Simulation summary

Crystal	Symmetry	System	Functional	Result
Nb5V5Pd2	Pmma, orthorhombic	(2,2) superlattice	DFT-r2SCAN	density 8.261 g/cm³; mean distance to the nearest neighbour 2.568 Å; lattice constant a 4.492 Å; lattice constant b 9.408 Å; lattice constant c 8.867 Å; mean distance from V to its 8 nearest neighbours 2.659 Å
MoBO4	I-4	-	DFT-r2SCAN	density 3.345 g/cm³; mean distance to the nearest neighbour 1.530 Å; lattice constant a 4.681 Å; lattice constant c 7.735 Å; mean distance from Mo to its 4 nearest neighbours 1.831 Å
Pt10CdIn	Cmmm	1 + 1 superlattice	DFT-r2SCAN	density 18.97 g/cm³; mean distance to the nearest neighbour 2.789 Å; lattice constant a 4.015 Å; lattice constant b 12.05 Å; lattice constant c 7.885 Å; mean distance from In to its 12 nearest neighbours 2.825 Å
Ti3Te	Cmcm, orthorhombic	-	DFT-r2SCAN	density 6.089 g/cm³; mean distance to the nearest neighbour 2.687 Å; lattice constant a 3.525 Å; lattice constant b 9.951 Å; lattice constant c 8.433 Å; mean distance from Te to its 9 nearest neighbours 2.763 Å
ordered KIn0.5Ga0.5S2	P1, triclinic	(2,2) superlattice	DFT-r2SCAN	density 2.528 g/cm³; mean distance to the nearest neighbour 2.537 Å; lattice constant a 7.003 Å; lattice constant b 7.006 Å; lattice constant c 12.45 Å; mean distance from In to its 4 nearest neighbours 2.477 Å
antiperovskite Lu3AlC	Pm-3m, cubic	-	DFT-r2SCAN	density 8.856 g/cm³; mean distance to the nearest neighbour 2.560 Å; lattice constant a 4.729 Å; mean distance from C to its 6 nearest neighbours 2.364 Å
VMn2	I4/mmm, tetragonal	-	DFT-r2SCAN	density 7.883 g/cm³; mean distance to the nearest neighbour 2.442 Å; lattice constant a 2.826 Å; lattice constant c 8.481 Å; mean distance from Mn to its 8 nearest neighbours 2.451 Å
ordered ZnTe0.5Se0.5	I-42d, tetragonal	-	DFT-HSE06	density 5.404 g/cm³; mean distance to the nearest neighbour 2.525 Å; lattice constant a 5.920 Å; lattice constant c 11.83 Å; mean distance from Te to its 4 nearest neighbours 2.646 Å